First-principles data

Formula  System  Functional  Remark  Result
clean TiN(100) surface  reaction Ru(EtCp)(NC4H4) → Ru(NC4H4)* + EtCp* (Ru(EtCp)(NC4H4) = (ethylcyclopentadienyl)(pyrrolyl)ruthenium), 1.16 nm² supercell, gas pressure 10 Pa  transition-state theory on rev-vdW-DF2//r²SCAN+rVV10  this method missed its lab check on sticking probabilities; a lower, reacted state exists; crowded by its periodic images; the product can fall back, so it assumes a further step that takes 1 s; with estimated vibrations  log10 of the net rate per site in s⁻¹ at 150 °C, ignoring competing reactions -15.8; log10 of the net rate per site in s⁻¹ at 250 °C, ignoring competing reactions -10.2; log10 of the net rate per site in s⁻¹ at 350 °C, ignoring competing reactions -7.5; log10 of the net rate per site in s⁻¹ at 450 °C, ignoring competing reactions -6.4
bare Cu(111)  reaction TiI4 → TiI3* + I* at a full inhibitor layer of aniline (bound by aniline → C6H6N* + ½ H2; 5.4 per nm²), less one molecule per cell,, 1.48 nm² cell, gas at 10 Pa  transition-state theory on optB88-vdW//r²SCAN+rVV10  not checked against measurements; with estimated vibrations  activation energy for reaction out of the adsorbed state from the Arrhenius equation at 400 °C 0.89 eV; base-10 logarithm of the unimolecular rate constant from the adsorbed state in s⁻¹ at 400 °C 6.4; log10 of the backward rate constant (s⁻¹) at 400 °C 7.1; log10 of forward reaction events per site per second at 400 °C, disregarding the reverse reaction -3.2
OH-covered wurtzite CoO(0001) (5.7 bridging OH/nm²) as a model for the native oxide on Co  reaction Ru(tmm)(CO)3 → Ru(tmm)(CO)2* + CO (Ru(tmm)(CO)3 = tricarbonyl(trimethylenemethane)ruthenium) at a full inhibitor layer of 3-hexyne (bound by hexyne + H* → C6H11*; 2.8 per nm²), 1.40 nm² supercell, gas pressure 10 Pa  transition-state theory on optB88-vdW//r²SCAN+rVV10  not checked against measurements; from a constrained structure, not a true saddle; the final products' energy is unknown; this method nearly closes the oxide's gap; with estimated vibrations  log10 of the net rate per site in s⁻¹ at 150 °C, ignoring competing reactions -43.8; log10 of the net rate per site in s⁻¹ at 250 °C, ignoring competing reactions -35.5; log10 of the net rate per site in s⁻¹ at 350 °C, ignoring competing reactions -29.9
bare Ru(0001) surface  reaction C3H7O* + H2O → iPrOH + OH* at a full inhibitor layer of isopropanol (bound by iPrOH → C3H7O* + ½ H2; 3.8 per nm²), lateral cell area: 1.57 nm²  rev-vdW-DF2//r²SCAN+rVV10  r2SCAN+rVV10 missed its lab check on layers' densities and losses; a structure isn't fully relaxed  reaction energy before product desorption, relative to the separated reactants -0.14 eV; E(separated products) − E(separated reactants) 0.51 eV; reaction energy for desorption of the gaseous product 0.65 eV
amorphous HfO2 with 6.7 OH per nm²  reaction [C5H7O2]* + HfCpCl3 → Cl* + [C5H7O2]Hf(C5H5)Cl2* (HfCpCl3 = trichloro(cyclopentadienyl)hafnium) at a full inhibitor layer of acetylacetone (enol) (bound by Hacac + OH* → C5H7O2* + H2O; 3.3 per nm²), less one molecule per cell,, 1.19 nm² cell  r²SCAN+rVV10  not checked against measurements; a higher saddle may lie on the way; an unconfirmed saddle; one patch of a glass that a learned potential made  transition-state energy relative to the separated reactants 0.53 eV; activation barrier from the adsorbed state 1.04 eV
bare Mo(110) surface  reaction MoCl5 → MoCl4* + Cl* at a full inhibitor layer of hexanethiol (bound by HexSH → C6H13S* + ½ H2; 5.9 per nm²), 1.54 nm² supercell, gas pressure 10 Pa  transition-state theory on r²SCAN+rVV10  not checked against measurements; each molecule is taken to wait as the bound ion; from a constrained structure, not a true saddle; the adsorbed precursor is ionized, so this holds only at about one per cell; the inhibitors move aside, over an unknown barrier; the top may be a constrained point on the way into the layer; with estimated vibrations  log10 A (s⁻¹), reaction from the adsorbed state, 400 °C 12.2; base-10 logarithm of the unimolecular rate constant from the adsorbed state in s⁻¹ at 400 °C -4.4
a-TiO2/O-Mo(PhEt)(PhEt·H)* with 4.1 OH nm⁻², formed via O-H* + Mo(PhEt)2 → O-Mo(PhEt)(PhEt·H)*  reaction Mo(PhEt)(PhEt·H)* + H2 → Mo(PhEt·H)(H2)* + PhEt (with the co-reactant's H-H bond parted), 1.46 nm² supercell, gas pressure 10 Pa  transition-state theory on r²SCAN+rVV10  not checked against measurements; a higher saddle may lie on the way; a lower path may exist; an unconfirmed saddle; from a constrained structure, not a true saddle; its electronic state is in doubt; one patch of a glass that a learned potential made; the precursor's own reaction is doubtful  log10 of the net rate per site in s⁻¹ at 150 °C, ignoring competing reactions -9.9; log10 of the net rate per site in s⁻¹ at 250 °C, ignoring competing reactions -7.2; log10 of the net rate per site in s⁻¹ at 350 °C, ignoring competing reactions -5.4; log10 of the net rate per site in s⁻¹ at 450 °C, ignoring competing reactions -4.1
bare Co(0001) surface  reaction Ru(tmm)(CO)3 → Ru(tmm)(CO)2* + CO* (Ru(tmm)(CO)3 = tricarbonyl(trimethylenemethane)ruthenium) at a full inhibitor layer of butanal (bound by butanal → C4H7O* + ½ H2; 6.1 per nm²), less one molecule per cell,, 1.47 nm² supercell, gas pressure 10 Pa  transition-state theory on r²SCAN+rVV10  not checked against measurements; a spectator ligand has slipped on or left its metal; from a constrained structure, not a true saddle; the inhibitors move aside, over an unknown barrier; the product can fall back, so it assumes a further step that takes 1 s; the reference layer relaxed to a lower form; the top may be a constrained point on the way into the layer; with estimated vibrations  log10 of the net rate per site in s⁻¹ at 150 °C, ignoring competing reactions -27.1; log10 of the net rate per site in s⁻¹ at 250 °C, ignoring competing reactions -24.9; log10 of the net rate per site in s⁻¹ at 350 °C, ignoring competing reactions -23.3
(110) face of silicon in which every outermost atom carries one hydrogen atom  reaction RuCp2 → Ru(C5H5)* + C5H5* (opening one of the surface's Si-Si bonds; RuCp2 = bis(cyclopentadienyl)ruthenium), lateral cell area: 1.25 nm²  ωB97M-V//r²SCAN+rVV10  r2SCAN+rVV10 missed its lab check on barriers; from a constrained structure, not a true saddle  activation barrier from the adsorbed state 3.78 eV; transition-state energy relative to the separated reactants 3.26 eV
bare W(110) surface  reaction [C7H17NO2Si]H* + Hf(NMe2)4 → [C7H17NO2Si]Hf(NMe2)3* + HNMe2 (Hf(NMe2)4 = tetrakis(dimethylamido)hafnium) at a full inhibitor layer of (3-aminopropyl)triethoxysilane (bound by APTES → SiC7H18NO2* + C2H5O*; 1.3 per nm²), 1.48 nm² supercell, gas pressure 10 Pa  transition-state theory on rev-vdW-DF2//r²SCAN+rVV10  not checked against measurements; its electronic state is in doubt; the reference layer relaxed to a lower form; with estimated vibrations  log10 of the net rate per site in s⁻¹ at 150 °C, ignoring competing reactions -8.6; log10 of the net rate per site in s⁻¹ at 250 °C, ignoring competing reactions -8.3; log10 of the net rate per site in s⁻¹ at 350 °C, ignoring competing reactions -8.0
model Ru native oxide: disordered RuO2 overlayer on Ru(0001), 3.8 OH per nm²  bis(tert-butylimido)bis(dimethylamido)molybdenum adsorbed, lateral cell area: 1.57 nm²  r²SCAN+rVV10  not checked against measurements; includes a change of the surface's moments; one patch of a glass that a learned potential made  non-dissociative adsorption energy (negative if bound) -3.50 eV
hydroxylated monoclinic ZrO2(-111), with 4.5 bridging OH per nm², carrying the product of O-H* + MoCp2H2 → O-MoH2(C5H5)* + CpH  H2 adsorbed, lateral cell area: 1.33 nm²  transition-state theory on r²SCAN+rVV10  not checked against measurements  log10 of the molecular desorption rate constant in s⁻¹ at 150 °C 12.9; log10 of the molecular desorption rate constant in s⁻¹ at 450 °C 13.2
bare amorphous Al2O3  reaction Ru(dmbd)(CO)3 → RuC9H10O3* (in which its C bonds to the surface's O; Ru(dmbd)(CO)3 = tricarbonyl(2,3-dimethylbutadiene)ruthenium), 1.11 nm² cell  r²SCAN+rVV10  not checked against measurements; one patch of a glass that a learned potential made  reaction energy before product desorption, relative to the separated reactants -1.37 eV
bare cubic TaN(100), distorted  reaction MoOCl4 → MoOCl3* + Cl*, 1.54 nm² cell  rev-vdW-DF2//r²SCAN+rVV10  not checked against measurements; a structure isn't fully relaxed; its electronic state is in doubt; other bonds change too; the ideal slab's distortion is peculiar to this cell  ΔE_rxn (separated reactants → adsorbed products, surface annealed) -7.23 eV
bare TiC(100)  reaction Ru(tmm)(CO)3 → C7H5O3Ru* + H* (by C-H scission; Ru(tmm)(CO)3 = tricarbonyl(trimethylenemethane)ruthenium), 1.21 nm² cell  r²SCAN+rVV10  this method missed its lab check on barriers; a lower, reacted state exists  activation barrier from the adsorbed state 1.66 eV
amorphous MoO3 with an OH density of 4.1 nm⁻², as a model of native Mo oxide  reaction Ru(PhEt)(Et-chd) → Ru(PhEt)* + Et-chd (Ru(PhEt)(Et-chd) = (1-ethyl-1,4-cyclohexadiene)(ethylbenzene)ruthenium), 1.46 nm² supercell, gas pressure 10 Pa  transition-state theory on r²SCAN+rVV10  this method missed its lab check on sticking probabilities; a lower path may exist; an upper limit; from a constrained structure, not a true saddle; its electronic state is in doubt; one patch of a glass that a learned potential made; with estimated vibrations  log10 of the net rate per site in s⁻¹ at 150 °C, ignoring competing reactions -0.5; log10 of the net rate per site in s⁻¹ at 250 °C, ignoring competing reactions 2.1; log10 of the net rate per site in s⁻¹ at 350 °C, ignoring competing reactions 3.7; log10 of the net rate per site in s⁻¹ at 450 °C, ignoring competing reactions 4.0
Cu2O(100) with 5.6 bridging OH per nm² (a model of copper's native oxide), carrying the product of O-H* + MoO2(acac)2 → O-MoO2(acac)* + Hacac  reaction MoO2(acac)* + H2 → MoHO2* + Hacac, 1.43 nm² supercell, gas pressure 10 Pa  transition-state theory on rev-vdW-DF2//r²SCAN+rVV10  not checked against measurements; the precursor's own reaction is doubtful  log10 of the net rate per site in s⁻¹ at 150 °C, ignoring competing reactions -10.4; log10 of the net rate per site in s⁻¹ at 250 °C, ignoring competing reactions -7.9; log10 of the net rate per site in s⁻¹ at 350 °C, ignoring competing reactions -6.2; log10 of the net rate per site in s⁻¹ at 450 °C, ignoring competing reactions -4.9
a-Si3N4 with 4.3 NH2/nm² and 4.3 NH/nm²  reaction N-[C6H12BO2]* + Ru(EtCp)2 → N-Ru(EtCp)* + [C6H12BO2]EtCp (Ru(EtCp)2 = bis(ethylcyclopentadienyl)ruthenium) at a full inhibitor layer of pinacolborane (bound by HBpin + H* → BC6H12O2* + H2; 1.7 per nm²), less one molecule per cell,, 1.16 nm² supercell, gas pressure 10 Pa  transition-state theory on rev-vdW-DF2//r²SCAN+rVV10  not checked against measurements; from a constrained structure, not a true saddle; its edge-sharing tetrahedra may be unusually reactive; one patch of a glass that a learned potential made; the slab has a lower form; with estimated vibrations  base-10 logarithm of the unimolecular rate constant from the adsorbed state in s⁻¹ at 250 °C -44.6
amorphous SiO2 with 4.1 OH per 100 Å² of surface  dicarbonyl(cyclopentadienyl)cobalt adsorbed on a full inhibitor layer of acetic acid (bound by AcOH + OH* → C2H3O2* + H2O; 3.4 per nm²), 1.45 nm² supercell, gas pressure 10 Pa  transition-state theory on optB88-vdW//r²SCAN+rVV10  not checked against measurements; one patch of a glass that a learned potential made; the slab has a lower form; with estimated vibrations  log10(equilibrium coverage) of the molecularly adsorbed species at 250 °C, as a fraction of sites and with reactions neglected -6.1
amorphous InGaZnO4 with 6.9 OH per 100 Å² of surface  tricarbonyl(trimethylenemethane)ruthenium adsorbed on a full inhibitor layer of aniline (bound by aniline + OH* → C6H6N* + H2O; 4.3 per nm²), less one molecule per cell,, lateral cell area: 1.16 nm²  transition-state theory on optB88-vdW//r²SCAN+rVV10  not checked against measurements; one patch of a glass that a learned potential made; the slab has a lower form; with estimated vibrations  Arrhenius activation energy for molecular desorption (250 °C) 0.79 eV; log10 of the molecular desorption rate constant in s⁻¹ at 150 °C 8.2; log10 of the molecular desorption rate constant in s⁻¹ at 250 °C 10.0; log10 of the molecular desorption rate constant in s⁻¹ at 350 °C 11.2
rutile SnO2(110) terminated by 4.7 terminal and 4.7 bridging OH groups per nm²  MoO2Cl2 adsorbed, lateral cell area: 1.29 nm²  transition-state theory on r²SCAN+rVV10  not checked against measurements; sensitive to the slab's thickness  Arrhenius activation energy for molecular desorption (250 °C) 0.94 eV; log10 of the pre-exponential factor for molecular desorption in s⁻¹ at 250 °C 17.7; log10 of the molecular desorption rate constant in s⁻¹ at 150 °C 6.4; log10 of the molecular desorption rate constant in s⁻¹ at 250 °C 8.6; log10 of the molecular desorption rate constant in s⁻¹ at 350 °C 10.0; log10 of the molecular desorption rate constant in s⁻¹ at 450 °C 11.0